Task: estimate the r2SCAN+D4 result for BiCdAsBr2 in P3m1.
Answer: electron effective mass 0.12 m0

Task: estimate the r2SCAN+rVV10 result for pyrite-type magnesium ditelluride.
Answer: electron effective mass 0.58 m0

Q: What does r²SCAN give for TlGa(BO3)2 in R-3?
A: The electron effective mass is 0.57 m0.

Q: What does r²SCAN give for monoclinic Ba2TaN3 in C2/c?
A: The electron effective mass is 0.91 m0.